Relaxed structures from a DFT study of CH3 adsorbed on Ru(10-15) precovered with 1.2 chd per nm²

They can include metastable forms and reference structures, such as a clean host or a free molecule. Learned potentials proposed many of the starting structures, and made any amorphous part.

A slab (C13H19Ru100), relaxed in rev-vdW-DF2 with the first 50 atoms held:
132
Lattice="14.2115 0 0 -6.4626 11.9131 0 0 0 25" pbc="T T F"
Ru 7.378 0.919 6
Ru 6.086 3.301 6
Ru 4.793 5.684 6
Ru 3.501 8.067 6
Ru 2.208 10.449 6
Ru 0.273 0.148 6.134
Ru -1.02 2.53 6.134
Ru -2.312 4.913 6.134
Ru -3.605 7.296 6.134
Ru -4.897 9.678 6.134
Ru 4.793 1.058 6.803
Ru 3.501 3.441 6.803
Ru 2.208 5.824 6.803
Ru 0.916 8.206 6.803
Ru -0.377 10.589 6.803
Ru 11.899 0.287 6.937
Ru 10.607 2.67 6.937
Ru 9.314 5.053 6.937
Ru 8.022 7.435 6.937
Ru 6.729 9.818 6.937
Ru 2.208 1.198 7.607
Ru 0.916 3.581 7.607
Ru -0.377 5.963 7.607
Ru -1.669 8.346 7.607
Ru -2.962 10.729 7.607
Ru 9.314 0.427 7.741
Ru 8.022 2.81 7.741
Ru 6.729 5.192 7.741
Ru 5.437 7.575 7.741
Ru 4.144 9.957 7.741
Ru -0.377 1.338 8.411
Ru -1.669 3.72 8.411
Ru -2.962 6.103 8.411
Ru -4.254 8.485 8.411
Ru -5.547 10.868 8.411
Ru 6.729 0.567 8.544
Ru 5.437 2.949 8.544
Ru 4.144 5.332 8.544
Ru 2.852 7.714 8.544
Ru 1.559 10.097 8.544
Ru 11.25 1.477 9.214
Ru 9.957 3.86 9.214
Ru 8.665 6.242 9.214
Ru 7.372 8.625 9.214
Ru 6.08 11.008 9.214
Ru 4.144 0.706 9.348
Ru 2.852 3.089 9.348
Ru 1.559 5.471 9.348
Ru 0.267 7.854 9.348
Ru -1.026 10.237 9.348
Ru 8.672 1.621 10.01
Ru 7.376 4.003 10.011
Ru 6.085 6.385 10.008
Ru 4.793 8.771 10.012
Ru 3.502 11.149 10.01
Ru 1.573 0.851 10.118
Ru 0.279 3.234 10.127
Ru -1.022 5.618 10.124
Ru -2.304 7.993 10.128
Ru -3.6 10.382 10.113
Ru 6.082 1.758 10.794
Ru 4.797 4.139 10.791
Ru 3.49 6.521 10.791
Ru 2.204 8.902 10.793
Ru 0.912 11.288 10.797
Ru 13.172 0.981 10.942
Ru 11.881 3.367 10.922
Ru 9.3 8.126 10.949
Ru 8.008 10.514 10.943
Ru 10.587 5.746 10.959
Ru 3.482 1.886 11.646
Ru 2.191 4.281 11.626
Ru -0.397 9.034 11.649
Ru 10.573 1.119 11.719
Ru 9.287 3.499 11.715
Ru 7.999 5.88 11.71
Ru 0.889 6.649 11.656
Ru 6.696 8.263 11.718
Ru 5.415 10.647 11.728
Ru -1.692 11.424 11.653
Ru 0.907 2.005 12.322
Ru -0.393 4.393 12.329
Ru -1.713 6.81 12.337
Ru -2.964 9.182 12.311
Ru -4.279 11.566 12.322
Ru 7.969 1.236 12.474
Ru 6.672 3.618 12.477
Ru 5.416 6.013 12.459
Ru 4.08 8.37 12.481
Ru 2.802 10.766 12.474
Ru 12.576 2.171 13.116
Ru 11.317 4.555 13.149
Ru 8.726 9.39 13.135
Ru 7.432 11.728 13.085
Ru 5.492 1.432 13.236
Ru 9.987 7.003 13.165
Ru 1.605 8.583 13.234
Ru 0.316 10.963 13.235
Ru 4.17 3.793 13.262
Ru 2.891 6.219 13.297
H -0.069 4.756 14.369
H 7.191 6.564 14.399
C 3.512 5.123 15.041
C 11.691 2.281 15.126
H 10.967 1.465 15.204
C 13.093 2.036 15.243
C 11.197 3.643 15.191
H 4.188 4.209 15.21
C -2.117 4.752 15.203
C 9.187 6.777 15.212
C -4.719 9.261 15.207
C 8.077 9.446 15.207
C -0.619 4.534 15.335
C 7.677 6.906 15.337
C -4.175 7.914 15.262
H 6.158 8.461 15.282
H 10.14 3.781 15.441
H -4.043 10.097 15.406
H 13.389 1.017 15.53
H 2.559 4.877 15.541
H 7.721 10.45 15.488
H 0.826 2.928 15.561
H -2.488 5.693 15.613
H 9.6 5.834 15.577
H 4.049 5.909 15.597
H -3.126 7.809 15.557
C 7.178 8.321 15.677
C -0.231 3.127 15.804
H -0.193 5.296 16.012
H 7.332 6.199 16.111
H 7.104 8.419 16.779
H -0.317 3.092 16.909

A slab (C13H19Ru100), relaxed in rev-vdW-DF2 with the first 50 atoms held:
132
Lattice="14.2115 0 0 -6.4626 11.9131 0 0 0 25" pbc="T T F"
Ru 7.378 0.919 6
Ru 6.086 3.301 6
Ru 4.793 5.684 6
Ru 3.501 8.067 6
Ru 2.208 10.449 6
Ru 0.273 0.148 6.134
Ru -1.02 2.53 6.134
Ru -2.312 4.913 6.134
Ru -3.605 7.296 6.134
Ru -4.897 9.678 6.134
Ru 4.793 1.058 6.803
Ru 3.501 3.441 6.803
Ru 2.208 5.824 6.803
Ru 0.916 8.206 6.803
Ru -0.377 10.589 6.803
Ru 11.899 0.287 6.937
Ru 10.607 2.67 6.937
Ru 9.314 5.053 6.937
Ru 8.022 7.435 6.937
Ru 6.729 9.818 6.937
Ru 2.208 1.198 7.607
Ru 0.916 3.581 7.607
Ru -0.377 5.963 7.607
Ru -1.669 8.346 7.607
Ru -2.962 10.729 7.607
Ru 9.314 0.427 7.741
Ru 8.022 2.81 7.741
Ru 6.729 5.192 7.741
Ru 5.437 7.575 7.741
Ru 4.144 9.957 7.741
Ru -0.377 1.338 8.411
Ru -1.669 3.72 8.411
Ru -2.962 6.103 8.411
Ru -4.254 8.485 8.411
Ru -5.547 10.868 8.411
Ru 6.729 0.567 8.544
Ru 5.437 2.949 8.544
Ru 4.144 5.332 8.544
Ru 2.852 7.714 8.544
Ru 1.559 10.097 8.544
Ru 11.25 1.477 9.214
Ru 9.957 3.86 9.214
Ru 8.665 6.242 9.214
Ru 7.372 8.625 9.214
Ru 6.08 11.008 9.214
Ru 4.144 0.706 9.348
Ru 2.852 3.089 9.348
Ru 1.559 5.471 9.348
Ru 0.267 7.854 9.348
Ru -1.026 10.237 9.348
Ru 8.672 1.621 10.009
Ru 7.376 4.003 10.011
Ru 6.085 6.386 10.009
Ru 4.793 8.771 10.013
Ru 3.502 11.149 10.01
Ru 1.572 0.851 10.118
Ru 0.279 3.234 10.127
Ru -1.023 5.618 10.125
Ru -2.304 7.993 10.129
Ru -3.6 10.382 10.113
Ru 6.082 1.758 10.794
Ru 4.797 4.139 10.791
Ru 3.49 6.522 10.791
Ru 2.204 8.902 10.793
Ru 0.912 11.288 10.797
Ru 13.172 0.981 10.942
Ru 11.881 3.367 10.922
Ru 9.299 8.126 10.949
Ru 8.008 10.514 10.943
Ru 10.586 5.747 10.959
Ru 3.482 1.886 11.646
Ru 2.19 4.281 11.627
Ru -0.397 9.034 11.649
Ru 10.573 1.119 11.719
Ru 9.287 3.499 11.714
Ru 7.998 5.88 11.71
Ru 0.888 6.648 11.657
Ru 6.696 8.263 11.718
Ru 5.415 10.647 11.728
Ru -1.692 11.424 11.653
Ru 0.906 2.006 12.322
Ru -0.394 4.391 12.33
Ru -1.713 6.81 12.338
Ru -2.964 9.182 12.311
Ru -4.278 11.567 12.322
Ru 7.968 1.236 12.474
Ru 6.672 3.618 12.477
Ru 5.415 6.013 12.459
Ru 4.08 8.37 12.481
Ru 2.801 10.766 12.474
Ru 12.572 2.17 13.116
Ru 11.315 4.555 13.148
Ru 8.73 9.395 13.134
Ru 7.432 11.729 13.086
Ru 5.492 1.432 13.236
Ru 9.982 7.004 13.165
Ru 1.604 8.583 13.235
Ru 0.316 10.963 13.235
Ru 4.17 3.793 13.262
Ru 2.89 6.219 13.297
H -0.081 4.739 14.387
H 7.167 6.61 14.397
C 3.509 5.121 15.041
C 11.656 2.29 15.118
H 10.924 1.48 15.183
C 11.172 3.655 15.188
H 4.19 4.211 15.21
C -2.133 4.756 15.207
C 9.167 6.785 15.21
C -4.701 9.264 15.203
C 8.098 9.472 15.21
C 13.054 2.031 15.25
C 7.66 6.939 15.337
C -4.177 7.909 15.26
H 6.164 8.516 15.296
H 10.114 3.8 15.432
C -0.638 4.524 15.35
H -4.011 10.089 15.396
H 13.336 1.009 15.539
H 2.557 4.87 15.539
H 7.762 10.482 15.493
H 0.791 2.905 15.591
H -2.499 5.7 15.614
H 9.565 5.836 15.574
H 4.042 5.909 15.599
H -3.131 7.789 15.559
C 7.184 8.361 15.685
C -0.267 3.114 15.822
H -0.21 5.282 16.031
H 7.303 6.234 16.108
H 7.119 8.457 16.787
H -0.366 3.079 16.926

A slab (C13H19Ru100), relaxed in rev-vdW-DF2 with the first 50 atoms held:
132
Lattice="14.2115 0 0 -6.4626 11.9131 0 0 0 25" pbc="T T F"
Ru 7.378 0.919 6
Ru 6.086 3.301 6
Ru 4.793 5.684 6
Ru 3.501 8.067 6
Ru 2.208 10.449 6
Ru 0.273 0.148 6.134
Ru -1.02 2.53 6.134
Ru -2.312 4.913 6.134
Ru -3.605 7.296 6.134
Ru -4.897 9.678 6.134
Ru 4.793 1.058 6.803
Ru 3.501 3.441 6.803
Ru 2.208 5.824 6.803
Ru 0.916 8.206 6.803
Ru -0.377 10.589 6.803
Ru 11.899 0.287 6.937
Ru 10.607 2.67 6.937
Ru 9.314 5.053 6.937
Ru 8.022 7.435 6.937
Ru 6.729 9.818 6.937
Ru 2.208 1.198 7.607
Ru 0.916 3.581 7.607
Ru -0.377 5.963 7.607
Ru -1.669 8.346 7.607
Ru -2.962 10.729 7.607
Ru 9.314 0.427 7.741
Ru 8.022 2.81 7.741
Ru 6.729 5.192 7.741
Ru 5.437 7.575 7.741
Ru 4.144 9.957 7.741
Ru -0.377 1.338 8.411
Ru -1.669 3.72 8.411
Ru -2.962 6.103 8.411
Ru -4.254 8.485 8.411
Ru -5.547 10.868 8.411
Ru 6.729 0.567 8.544
Ru 5.437 2.949 8.544
Ru 4.144 5.332 8.544
Ru 2.852 7.714 8.544
Ru 1.559 10.097 8.544
Ru 11.25 1.477 9.214
Ru 9.957 3.86 9.214
Ru 8.665 6.242 9.214
Ru 7.372 8.625 9.214
Ru 6.08 11.008 9.214
Ru 4.144 0.706 9.348
Ru 2.852 3.089 9.348
Ru 1.559 5.471 9.348
Ru 0.267 7.854 9.348
Ru -1.026 10.237 9.348
Ru 8.67 1.621 10.007
Ru 7.379 4.003 10.009
Ru 6.087 6.388 10.015
Ru 4.793 8.766 10.013
Ru 3.501 11.153 10.009
Ru 1.57 0.85 10.125
Ru 0.273 3.237 10.127
Ru -1.015 5.61 10.124
Ru -2.308 7.999 10.113
Ru -3.596 10.383 10.12
Ru 6.083 1.758 10.792
Ru 4.795 4.139 10.794
Ru 3.49 6.521 10.789
Ru 2.204 8.904 10.793
Ru 0.914 11.289 10.799
Ru 13.172 0.986 10.924
Ru 10.596 5.743 10.949
Ru 9.298 8.128 10.944
Ru 8.003 10.514 10.941
Ru 11.879 3.364 10.959
Ru 3.483 1.889 11.649
Ru 2.182 4.278 11.627
Ru 0.899 6.654 11.649
Ru 10.583 1.115 11.714
Ru 9.293 3.5 11.71
Ru 7.99 5.881 11.72
Ru 6.701 8.262 11.732
Ru -0.397 9.034 11.651
Ru 5.404 10.652 11.718
Ru -1.693 11.42 11.653
Ru 0.9 2.014 12.33
Ru -0.412 4.427 12.331
Ru -1.673 6.8 12.313
Ru -2.986 9.186 12.319
Ru -4.268 11.532 12.326
Ru 7.97 1.235 12.473
Ru 6.668 3.622 12.478
Ru 5.413 6.015 12.458
Ru 4.082 8.366 12.482
Ru 2.8 10.767 12.474
Ru 10.024 7.012 13.135
Ru 8.72 9.345 13.086
Ru 7.405 11.702 13.115
Ru 5.49 1.431 13.233
Ru 12.61 2.174 13.151
Ru 11.283 4.619 13.165
Ru 1.61 8.586 13.236
Ru 0.315 10.964 13.235
Ru 4.179 3.795 13.266
Ru 2.881 6.212 13.295
H 1.216 2.376 14.392
H 8.488 4.216 14.402
C 3.468 5.087 15.038
C 6.512 11.804 15.124
C 12.48 1.252 15.189
C -0.836 2.363 15.21
H 4.164 4.192 15.222
C 10.487 4.395 15.216
C -3.391 6.875 15.199
C 9.407 7.076 15.215
H 5.788 10.988 15.197
C 7.914 11.56 15.245
C 8.98 4.543 15.342
C -2.861 5.521 15.258
H 7.477 6.112 15.315
H 11.42 1.389 15.43
C 0.66 2.146 15.352
H -2.704 7.703 15.389
H 2.508 4.819 15.508
H 9.069 8.084 15.5
H 8.209 10.54 15.529
H 2.109 0.545 15.573
H -1.211 3.302 15.623
H 10.889 3.447 15.579
H -1.813 5.405 15.55
H 3.971 5.887 15.605
C 8.501 5.961 15.696
C 1.05 0.736 15.812
H 1.079 2.897 16.045
H 8.623 3.833 16.107
H 8.446 6.056 16.799
H 0.96 0.694 16.917

A slab (C13H19Ru100), relaxed in rev-vdW-DF2 with the first 50 atoms held:
132
Lattice="14.2115 0 0 -6.4626 11.9131 0 0 0 25" pbc="T T F"
Ru 7.378 0.919 6
Ru 6.086 3.301 6
Ru 4.793 5.684 6
Ru 3.501 8.067 6
Ru 2.208 10.449 6
Ru 0.273 0.148 6.134
Ru -1.02 2.53 6.134
Ru -2.312 4.913 6.134
Ru -3.605 7.296 6.134
Ru -4.897 9.678 6.134
Ru 4.793 1.058 6.803
Ru 3.501 3.441 6.803
Ru 2.208 5.824 6.803
Ru 0.916 8.206 6.803
Ru -0.377 10.589 6.803
Ru 11.899 0.287 6.937
Ru 10.607 2.67 6.937
Ru 9.314 5.053 6.937
Ru 8.022 7.435 6.937
Ru 6.729 9.818 6.937
Ru 2.208 1.198 7.607
Ru 0.916 3.581 7.607
Ru -0.377 5.963 7.607
Ru -1.669 8.346 7.607
Ru -2.962 10.729 7.607
Ru 9.314 0.427 7.741
Ru 8.022 2.81 7.741
Ru 6.729 5.192 7.741
Ru 5.437 7.575 7.741
Ru 4.144 9.957 7.741
Ru -0.377 1.338 8.411
Ru -1.669 3.72 8.411
Ru -2.962 6.103 8.411
Ru -4.254 8.485 8.411
Ru -5.547 10.868 8.411
Ru 6.729 0.567 8.544
Ru 5.437 2.949 8.544
Ru 4.144 5.332 8.544
Ru 2.852 7.714 8.544
Ru 1.559 10.097 8.544
Ru 11.25 1.477 9.214
Ru 9.957 3.86 9.214
Ru 8.665 6.242 9.214
Ru 7.372 8.625 9.214
Ru 6.08 11.008 9.214
Ru 4.144 0.706 9.348
Ru 2.852 3.089 9.348
Ru 1.559 5.471 9.348
Ru 0.267 7.854 9.348
Ru -1.026 10.237 9.348
Ru 8.666 1.621 10.01
Ru 7.377 4.005 10.007
Ru 6.089 6.389 10.011
Ru 4.796 8.764 10.011
Ru 3.501 11.151 10.013
Ru 1.569 0.85 10.123
Ru 0.273 3.237 10.129
Ru -1.011 5.611 10.129
Ru -2.309 7.997 10.111
Ru -3.596 10.382 10.118
Ru 6.078 1.756 10.788
Ru 4.79 4.138 10.795
Ru 3.497 6.522 10.798
Ru 2.203 8.905 10.793
Ru 0.918 11.288 10.793
Ru 13.173 0.984 10.923
Ru 10.595 5.746 10.949
Ru 9.301 8.129 10.944
Ru 8.003 10.51 10.94
Ru 11.875 3.364 10.96
Ru -0.394 9.039 11.645
Ru -1.69 11.426 11.625
Ru 10.577 1.114 11.714
Ru 3.482 1.887 11.655
Ru 9.289 3.495 11.711
Ru 2.179 4.264 11.656
Ru 7.996 5.882 11.717
Ru 0.894 6.659 11.65
Ru 6.708 8.263 11.73
Ru 5.4 10.652 11.72
Ru 0.892 2.009 12.333
Ru -0.416 4.427 12.335
Ru -1.671 6.8 12.313
Ru -2.98 9.189 12.316
Ru -4.265 11.533 12.319
Ru 8 1.245 12.458
Ru 6.667 3.603 12.481
Ru 5.385 6.006 12.474
Ru 4.092 8.384 12.475
Ru 2.792 10.767 12.478
Ru 12.607 2.175 13.15
Ru 10.027 7.014 13.135
Ru 8.725 9.347 13.085
Ru 7.403 11.697 13.115
Ru 4.197 3.826 13.236
Ru 11.283 4.622 13.166
Ru 2.896 6.194 13.233
Ru 1.616 8.58 13.237
Ru 5.466 1.452 13.293
Ru 0.298 10.939 13.265
H 1.229 2.359 14.372
H 8.501 4.208 14.415
C 6.05 0.325 15.032
C 6.505 11.818 15.122
C 12.483 1.27 15.19
C -0.823 2.373 15.202
C 10.502 4.404 15.22
C -3.393 6.887 15.2
C 9.404 7.077 15.217
H 5.775 11.007 15.197
H 0.279 11.339 15.217
C 7.904 11.562 15.245
C 0.673 2.143 15.336
C -2.854 5.536 15.256
H 7.48 6.102 15.32
H 11.427 1.417 15.442
C 8.993 4.542 15.351
H -2.711 7.719 15.388
H 5.086 0.054 15.495
H -1.804 5.428 15.545
H 9.057 8.085 15.498
H 8.19 10.54 15.533
H 2.106 0.532 15.571
H 6.553 1.12 15.607
H -1.187 3.317 15.612
H 10.912 3.462 15.588
C 8.505 5.959 15.7
C 1.048 0.734 15.808
H 1.107 2.902 16.011
H 8.645 3.835 16.125
H 8.447 6.055 16.803
H 0.956 0.702 16.913
